DFT results

* Sn6Ge3Si [Cm]: r2SCAN+SOC density of electronic states g(E) within roughly 0.4 eV on either side of the Fermi level 0.101 states/eV per atom
* MgPt7 [Fm-3m, cubic], copper replacing platinum (CuPt) (next to 12 Pt), 1/28 substitution: r²SCAN density of electronic states g(E) within roughly 0.4 eV on either side of the Fermi level 0.952 states/eV per atom
* MoP [P3m1], Bi substituting for Mo, 1 in 18: HISS density of electronic states g(E) within roughly 0.4 eV on either side of the Fermi level 0.268 states/eV per atom
* Mg9InSn2 [P4/mmm], neutral Sn interstitial, 24-atom cell: r²SCAN (remark: doubtful) density of electronic states g(E) within roughly 0.4 eV on either side of the Fermi level 0.347 states/eV per atom
* La9ScSn2 [P4/mmm, tetragonal], neutral lanthanum vacancy (VLa) (site 4 of 4), 24-atom host supercell: mBEEF density of electronic states g(E) within roughly 0.4 eV on either side of the Fermi level 1.293 states/eV per atom
* ThIrSi3 [I4mm], Ga substituting for Si (5-fold site), under -2% of biaxial strain in the (001) plane (on the ordered crystal's own axes), 16.7% Ga: PBEsol+SOC density of electronic states g(E) within roughly 0.4 eV on either side of the Fermi level 0.390 states/eV per atom
* TaMoN [Cm], B substituting for N, 1 in 12: HSE06 density of electronic states g(E) within roughly 0.4 eV on either side of the Fermi level 0.452 states/eV per atom
* Mo3Te8Ti [Cm, monoclinic]: HSE06 density of electronic states g(E) within roughly 0.4 eV on either side of the Fermi level 0.313 states/eV per atom